First-principles data

Compound  Symmetry  Method  Result
Cd4Mg2STe5  No. 156  r²SCAN+D3(BJ)-ATM  calculated smallest direct gap 1.419 eV
Cs2Rb2Au2HCl  P2/m  DFT-r2SCAN  volume 40.1 Å³ per atom
ZrV5C6  No. 123  DFT-r2SCAN  formation energy -0.54 eV per atom
LiAgLuBiTe4  No. 10  HLE16  mean electronic relative permittivity 11.98; long-wavelength refractive index (mean over directions) 3.462